Calculated properties

- tetragonal V₈Al₇ in P4₂/mnm: DFT (r2SCAN) V–V nearest-neighbor distance 2.32 angstrom, shortest V–Al bond length 2.54 angstrom, Al–Al nearest-neighbor distance 2.60 angstrom